Simulation summary

Mg3Pt [P6_3/mmc, No. 194], after r2SCAN structural relaxation | PBEsol + Boltzmann transport with a constant relaxation time (remark: the same calculation in r2SCAN missed its lab check on Hall coefficients for a constant mean free path; a component's sign depends on the scattering that is assumed) | ordinary weak-field Hall coefficient at 295 K (negative if electron-like) (field along a): 0.777 ×10⁻¹⁰ m³/C | ordinary weak-field Hall coefficient at 295 K (negative if electron-like) (field along c): 2.25 ×10⁻¹⁰ m³/C | ordinary weak-field Hall coefficient at 295 K (negative if electron-like) (averaged over directions): 1.27 ×10⁻¹⁰ m³/C
V2GeC MAX phase, after r2SCAN structural relaxation | LAK + Boltzmann transport with a constant mean free path (remark: the same calculation in r2SCAN missed its lab check; the mean Hall coefficient's sign depends on the scattering that is assumed) | ordinary weak-field Hall coefficient at 295 K (negative if electron-like) (field along a): -1.79 ×10⁻¹⁰ m³/C | ordinary weak-field Hall coefficient at 295 K (negative if electron-like) (field along c): -0.430 ×10⁻¹⁰ m³/C | ordinary weak-field Hall coefficient at 295 K (negative if electron-like) (averaged over directions): -1.34 ×10⁻¹⁰ m³/C
Y2CdGe2 [P4/mbm], r2SCAN structure | LAK + Boltzmann transport with a constant relaxation time (remark: the same calculation in r2SCAN missed its lab check on Hall coefficients for a constant mean free path; a component's sign depends on the scattering that is assumed) | ordinary weak-field Hall coefficient at 295 K (negative if electron-like) (field along a): 0.895 ×10⁻¹⁰ m³/C | ordinary weak-field Hall coefficient at 295 K (negative if electron-like) (field along c): 25.6 ×10⁻¹⁰ m³/C | ordinary weak-field Hall coefficient at 295 K (negative if electron-like) (averaged over directions): 9.14 ×10⁻¹⁰ m³/C
NiP3 [Im-3], r2SCAN structure | r2SCAN + Boltzmann transport with a constant relaxation time (remark: this method missed its lab check on Hall coefficients for a constant mean free path) | ordinary weak-field Hall coefficient at 295 K (negative if electron-like): 1.67 ×10⁻¹⁰ m³/C
La3Pd4 [R-3, No. 148], after r2SCAN structural relaxation | PBEsol + Boltzmann transport with a constant mean free path (remark: the same calculation in r2SCAN missed its lab check; the mean Hall coefficient's sign depends on the scattering that is assumed; so anisotropic that a polycrystal's value can lie far from the mean) | ordinary weak-field Hall coefficient at 295 K (negative if electron-like) (field along a): -1.51 ×10⁻¹⁰ m³/C | ordinary weak-field Hall coefficient at 295 K (negative if electron-like) (field along c): 1.06 ×10⁻¹⁰ m³/C | ordinary weak-field Hall coefficient at 295 K (negative if electron-like) (averaged over directions): -0.655 ×10⁻¹⁰ m³/C
Ta2Te3 [C2/m, No. 12], relaxed using the r2SCAN functional, b the shortest axis and a the longest | HSE06 + Boltzmann transport with a constant mean free path (remark: the same calculation in r2SCAN missed its lab check; without dispersion, so weakly bound layers or chains may lie too far apart; so anisotropic that a polycrystal's value can lie far from the mean) | ordinary weak-field Hall coefficient at 295 K (negative if electron-like) (averaged over directions): -11.5 ×10⁻¹⁰ m³/C
HfBi2 [Pnnm, No. 58], geometry optimized at the r²SCAN level, axis convention c < a < b | r2SCAN with spin–orbit coupling + Boltzmann transport with a constant relaxation time (remark: the same calculation in r2SCAN missed its lab check on Hall coefficients for a constant mean free path; without dispersion, so weakly bound layers or chains may lie too far apart; the mean Hall coefficient's sign depends on the scattering that is assumed; so anisotropic that a polycrystal's value can lie far from the mean) | ordinary weak-field Hall coefficient at 295 K (negative if electron-like) (field along a): 3.55 ×10⁻¹⁰ m³/C | ordinary weak-field Hall coefficient at 295 K (negative if electron-like) (field along b): -29.7 ×10⁻¹⁰ m³/C | ordinary weak-field Hall coefficient at 295 K (negative if electron-like) (field along c): -46.8 ×10⁻¹⁰ m³/C | ordinary weak-field Hall coefficient at 295 K (negative if electron-like) (averaged over directions): -24.3 ×10⁻¹⁰ m³/C
BaCu4As2 [R-3m], r2SCAN structure | r2SCAN with spin–orbit coupling + Boltzmann transport with a constant relaxation time (remark: the same calculation in r2SCAN missed its lab check on Hall coefficients for a constant mean free path) | ordinary weak-field Hall coefficient at 295 K (negative if electron-like) (field along a): -11.4 ×10⁻¹⁰ m³/C | ordinary weak-field Hall coefficient at 295 K (negative if electron-like) (field along c): 3.19 ×10⁻¹⁰ m³/C | ordinary weak-field Hall coefficient at 295 K (negative if electron-like) (averaged over directions): -6.54 ×10⁻¹⁰ m³/C
C15 TiCr2, after r2SCAN structural relaxation | LAK + Boltzmann transport with a constant relaxation time (remark: the same calculation in r2SCAN missed its lab check on Hall coefficients for a constant mean free path; the mean Hall coefficient's sign depends on the scattering that is assumed) | ordinary weak-field Hall coefficient at 295 K (negative if electron-like): 0.556 ×10⁻¹⁰ m³/C
orthorhombic RuB2, r2SCAN cell and atomic positions, with b > c > a | PBEsol + Boltzmann transport with a constant relaxation time (remark: the same calculation in r2SCAN missed its lab check on Hall coefficients for a constant mean free path; a component's sign depends on the scattering that is assumed) | ordinary weak-field Hall coefficient at 295 K (negative if electron-like) (field along a): 0.695 ×10⁻¹⁰ m³/C | ordinary weak-field Hall coefficient at 295 K (negative if electron-like) (field along b): 2.94 ×10⁻¹⁰ m³/C | ordinary weak-field Hall coefficient at 295 K (negative if electron-like) (field along c): 6.42 ×10⁻¹⁰ m³/C | ordinary weak-field Hall coefficient at 295 K (negative if electron-like) (averaged over directions): 3.35 ×10⁻¹⁰ m³/C
LaRu3B2 [P6/mmm, No. 191], after r2SCAN structural relaxation | r2SCAN with spin–orbit coupling + Boltzmann transport with a constant relaxation time (remark: the same calculation in r2SCAN missed its lab check on Hall coefficients for a constant mean free path) | ordinary weak-field Hall coefficient at 295 K (negative if electron-like) (field along a): 1.23 ×10⁻¹⁰ m³/C | ordinary weak-field Hall coefficient at 295 K (negative if electron-like) (field along c): 0.181 ×10⁻¹⁰ m³/C | ordinary weak-field Hall coefficient at 295 K (negative if electron-like) (averaged over directions): 0.883 ×10⁻¹⁰ m³/C
L12 LuPt3 [Pm-3m], r2SCAN structure | LAK + Boltzmann transport with a constant mean free path (remark: the same calculation in r2SCAN missed its lab check) | ordinary weak-field Hall coefficient at 295 K (negative if electron-like): 3.29 ×10⁻¹⁰ m³/C
MoB [I4_1/amd, No. 141], after r2SCAN structural relaxation | r2SCAN + Boltzmann transport with a constant relaxation time (remark: this method missed its lab check on Hall coefficients for a constant mean free path) | ordinary weak-field Hall coefficient at 295 K (negative if electron-like) (field along a): -1.19 ×10⁻¹⁰ m³/C | ordinary weak-field Hall coefficient at 295 K (negative if electron-like) (field along c): -0.309 ×10⁻¹⁰ m³/C | ordinary weak-field Hall coefficient at 295 K (negative if electron-like) (averaged over directions): -0.895 ×10⁻¹⁰ m³/C
ZrSi2-type HfGe2, geometry optimized at the r²SCAN level, axis convention c < a < b | r2SCAN + Boltzmann transport with a constant relaxation time (remark: this method missed its lab check on Hall coefficients for a constant mean free path; so anisotropic that a polycrystal's value can lie far from the mean) | ordinary weak-field Hall coefficient at 295 K (negative if electron-like) (field along a): -24.5 ×10⁻¹⁰ m³/C | ordinary weak-field Hall coefficient at 295 K (negative if electron-like) (field along b): -4.30 ×10⁻¹⁰ m³/C | ordinary weak-field Hall coefficient at 295 K (negative if electron-like) (field along c): -27.9 ×10⁻¹⁰ m³/C | ordinary weak-field Hall coefficient at 295 K (negative if electron-like) (averaged over directions): -18.9 ×10⁻¹⁰ m³/C
Pt3Sb [I4/mmm], r2SCAN structure | r2SCAN with spin–orbit coupling + Boltzmann transport with a constant relaxation time (remark: the same calculation in r2SCAN missed its lab check on Hall coefficients for a constant mean free path; so anisotropic that a polycrystal's value can lie far from the mean) | ordinary weak-field Hall coefficient at 295 K (negative if electron-like) (field along a): 5.34 ×10⁻¹⁰ m³/C | ordinary weak-field Hall coefficient at 295 K (negative if electron-like) (field along c): 15.4 ×10⁻¹⁰ m³/C | ordinary weak-field Hall coefficient at 295 K (negative if electron-like) (averaged over directions): 8.70 ×10⁻¹⁰ m³/C
rhombohedral B13C2, after r2SCAN structural relaxation | PBEsol + Boltzmann transport with a constant relaxation time (remark: the same calculation in r2SCAN missed its lab check on Hall coefficients for a constant mean free path) | ordinary weak-field Hall coefficient at 295 K (negative if electron-like) (field along a): 0.592 ×10⁻¹⁰ m³/C | ordinary weak-field Hall coefficient at 295 K (negative if electron-like) (field along c): -0.070 ×10⁻¹⁰ m³/C | ordinary weak-field Hall coefficient at 295 K (negative if electron-like) (averaged over directions): 0.371 ×10⁻¹⁰ m³/C
Ba [Cmcm, No. 63], r2SCAN cell and atomic positions, with b > c > a | HSE06 + Boltzmann transport with a constant relaxation time (remark: the same calculation in r2SCAN missed its lab check on Hall coefficients for a constant mean free path; the structure isn't fully relaxed; the lattice has imaginary phonons at 295 K in one or more functionals) | ordinary weak-field Hall coefficient at 295 K (negative if electron-like) (field along a): 8.83 ×10⁻¹⁰ m³/C | ordinary weak-field Hall coefficient at 295 K (negative if electron-like) (field along b): 8.18 ×10⁻¹⁰ m³/C | ordinary weak-field Hall coefficient at 295 K (negative if electron-like) (field along c): 49.6 ×10⁻¹⁰ m³/C | ordinary weak-field Hall coefficient at 295 K (negative if electron-like) (averaged over directions): 22.2 ×10⁻¹⁰ m³/C
Zr2Al [I4/mcm, No. 140], after r2SCAN structural relaxation | LAK + Boltzmann transport with a constant mean free path (remark: the same calculation in r2SCAN missed its lab check) | ordinary weak-field Hall coefficient at 295 K (negative if electron-like) (field along a): -0.033 ×10⁻¹⁰ m³/C | ordinary weak-field Hall coefficient at 295 K (negative if electron-like) (field along c): 3.11 ×10⁻¹⁰ m³/C | ordinary weak-field Hall coefficient at 295 K (negative if electron-like) (averaged over directions): 1.01 ×10⁻¹⁰ m³/C
YPdGa2 [Cmcm, No. 63], r2SCAN cell and atomic positions, with b > c > a | r2SCAN + Boltzmann transport with a constant mean free path (remark: this method missed its lab check) | ordinary weak-field Hall coefficient at 295 K (negative if electron-like) (field along a): 3.18 ×10⁻¹⁰ m³/C | ordinary weak-field Hall coefficient at 295 K (negative if electron-like) (field along b): 5.79 ×10⁻¹⁰ m³/C | ordinary weak-field Hall coefficient at 295 K (negative if electron-like) (field along c): 3.56 ×10⁻¹⁰ m³/C | ordinary weak-field Hall coefficient at 295 K (negative if electron-like) (averaged over directions): 4.18 ×10⁻¹⁰ m³/C
A15 V3Ir | r2SCAN + Boltzmann transport with electron-phonon scattering (remark: this method missed its lab check on Hall coefficients for a constant mean free path) | ordinary weak-field Hall coefficient at 295 K (negative if electron-like): 0.617 ×10⁻¹⁰ m³/C | phonon-limited Hall mobility at 295 K: 3.9 cm²/(V s)
Zr5Sn3Si [P63/mcm], r2SCAN structure | r2SCAN with spin–orbit coupling + Boltzmann transport with a constant mean free path (remark: the same calculation in r2SCAN missed its lab check; so anisotropic that a polycrystal's value can lie far from the mean) | ordinary weak-field Hall coefficient at 295 K (negative if electron-like) (field along a): -1.41 ×10⁻¹⁰ m³/C | ordinary weak-field Hall coefficient at 295 K (negative if electron-like) (field along c): -2.12 ×10⁻¹⁰ m³/C | ordinary weak-field Hall coefficient at 295 K (negative if electron-like) (averaged over directions): -1.65 ×10⁻¹⁰ m³/C
ScAu4 [I4/m, No. 87], after r2SCAN structural relaxation | HSE06 + Boltzmann transport with a constant mean free path (remark: the same calculation in r2SCAN missed its lab check; a component's sign depends on the scattering that is assumed) | ordinary weak-field Hall coefficient at 295 K (negative if electron-like) (field along a): 3.82 ×10⁻¹⁰ m³/C | ordinary weak-field Hall coefficient at 295 K (negative if electron-like) (field along c): -0.066 ×10⁻¹⁰ m³/C | ordinary weak-field Hall coefficient at 295 K (negative if electron-like) (averaged over directions): 2.52 ×10⁻¹⁰ m³/C
Pb2Bi2Te5 [P-3m1, No. 164], after r2SCAN structural relaxation | r2SCAN + Boltzmann transport with a constant relaxation time (remark: this method missed its lab check on Hall coefficients for a constant mean free path; without dispersion, so weakly bound layers or chains may lie too far apart; its Fermi surface is small, so slight doping could change this greatly; it has a gap, or nearly one, in some functional, so may be no metal; so anisotropic that a polycrystal's value can lie far from the mean) | ordinary weak-field Hall coefficient at 295 K (negative if electron-like) (field along a): 144 ×10⁻¹⁰ m³/C | ordinary weak-field Hall coefficient at 295 K (negative if electron-like) (field along c): 236 ×10⁻¹⁰ m³/C | ordinary weak-field Hall coefficient at 295 K (negative if electron-like) (averaged over directions): 175 ×10⁻¹⁰ m³/C
Y2Pd2In [P4/mbm, No. 127], after r2SCAN structural relaxation | r2SCAN with spin–orbit coupling + Boltzmann transport with a constant mean free path (remark: the same calculation in r2SCAN missed its lab check; a component's sign depends on the scattering that is assumed) | ordinary weak-field Hall coefficient at 295 K (negative if electron-like) (field along a): 2.18 ×10⁻¹⁰ m³/C | ordinary weak-field Hall coefficient at 295 K (negative if electron-like) (field along c): -6.50 ×10⁻¹⁰ m³/C | ordinary weak-field Hall coefficient at 295 K (negative if electron-like) (averaged over directions): -0.713 ×10⁻¹⁰ m³/C
Hf2SnC MAX phase [P6_3/mmc, No. 194], after r2SCAN structural relaxation | LAK + Boltzmann transport with a constant mean free path (remark: the same calculation in r2SCAN missed its lab check) | ordinary weak-field Hall coefficient at 295 K (negative if electron-like) (field along a): -1.21 ×10⁻¹⁰ m³/C | ordinary weak-field Hall coefficient at 295 K (negative if electron-like) (field along c): -1.30 ×10⁻¹⁰ m³/C | ordinary weak-field Hall coefficient at 295 K (negative if electron-like) (averaged over directions): -1.24 ×10⁻¹⁰ m³/C
Heusler AgAuZn2 | PBEsol + Boltzmann transport with electron-phonon scattering (remark: the same calculation in r2SCAN missed its lab check on Hall coefficients for a constant mean free path) | ordinary weak-field Hall coefficient at 295 K (negative if electron-like): 0.592 ×10⁻¹⁰ m³/C | phonon-limited Hall mobility at 295 K: 9.3 cm²/(V s)
WCoP [Pnma, No. 62], r2SCAN-optimized geometry with lattice parameters b < a < c | HSE06 + Boltzmann transport with a constant relaxation time (remark: the same calculation in r2SCAN missed its lab check on Hall coefficients for a constant mean free path; the mean Hall coefficient's sign depends on the scattering that is assumed; so anisotropic that a polycrystal's value can lie far from the mean) | ordinary weak-field Hall coefficient at 295 K (negative if electron-like) (field along a): 6.12 ×10⁻¹⁰ m³/C | ordinary weak-field Hall coefficient at 295 K (negative if electron-like) (field along b): -6.99 ×10⁻¹⁰ m³/C | ordinary weak-field Hall coefficient at 295 K (negative if electron-like) (field along c): 5.09 ×10⁻¹⁰ m³/C | ordinary weak-field Hall coefficient at 295 K (negative if electron-like) (averaged over directions): 1.40 ×10⁻¹⁰ m³/C
MgGa2 [P6_3/mmc, No. 194], after r2SCAN structural relaxation | PBEsol + Boltzmann transport with a constant relaxation time (remark: the same calculation in r2SCAN missed its lab check on Hall coefficients for a constant mean free path) | ordinary weak-field Hall coefficient at 295 K (negative if electron-like) (field along a): -3.17 ×10⁻¹⁰ m³/C | ordinary weak-field Hall coefficient at 295 K (negative if electron-like) (field along c): -1.72 ×10⁻¹⁰ m³/C | ordinary weak-field Hall coefficient at 295 K (negative if electron-like) (averaged over directions): -2.69 ×10⁻¹⁰ m³/C
La2Ni2I [P-6m2, No. 187], after r2SCAN structural relaxation | HSE06 + Boltzmann transport with a constant mean free path (remark: the same calculation in r2SCAN missed its lab check; without dispersion, so weakly bound layers or chains may lie too far apart; the mean Hall coefficient's sign depends on the scattering that is assumed; so anisotropic that a polycrystal's value can lie far from the mean) | ordinary weak-field Hall coefficient at 295 K (negative if electron-like) (field along a): -1.95 ×10⁻¹⁰ m³/C | ordinary weak-field Hall coefficient at 295 K (negative if electron-like) (field along c): 7.06 ×10⁻¹⁰ m³/C | ordinary weak-field Hall coefficient at 295 K (negative if electron-like) (averaged over directions): 1.05 ×10⁻¹⁰ m³/C
LiCu2Ge [Fm-3m, No. 225], after r2SCAN structural relaxation | PBEsol + Boltzmann transport with a constant mean free path (remark: the same calculation in r2SCAN missed its lab check) | ordinary weak-field Hall coefficient at 295 K (negative if electron-like): 1.56 ×10⁻¹⁰ m³/C
Chevrel-phase SnMo6Se8, after r2SCAN structural relaxation | HSE06 + Boltzmann transport with a constant relaxation time (remark: the same calculation in r2SCAN missed its lab check on Hall coefficients for a constant mean free path; the mean Hall coefficient's sign depends on the scattering that is assumed) | ordinary weak-field Hall coefficient at 295 K (negative if electron-like) (field along a): -0.217 ×10⁻¹⁰ m³/C | ordinary weak-field Hall coefficient at 295 K (negative if electron-like) (field along c): -7.66 ×10⁻¹⁰ m³/C | ordinary weak-field Hall coefficient at 295 K (negative if electron-like) (averaged over directions): -2.70 ×10⁻¹⁰ m³/C
YRh2Ge2 [I4/mmm, No. 139], after r2SCAN structural relaxation | PBEsol + Boltzmann transport with a constant relaxation time (remark: the same calculation in r2SCAN missed its lab check on Hall coefficients for a constant mean free path; a component's sign depends on the scattering that is assumed) | ordinary weak-field Hall coefficient at 295 K (negative if electron-like) (field along a): 7.31 ×10⁻¹⁰ m³/C | ordinary weak-field Hall coefficient at 295 K (negative if electron-like) (field along c): 7.03 ×10⁻¹⁰ m³/C | ordinary weak-field Hall coefficient at 295 K (negative if electron-like) (averaged over directions): 7.21 ×10⁻¹⁰ m³/C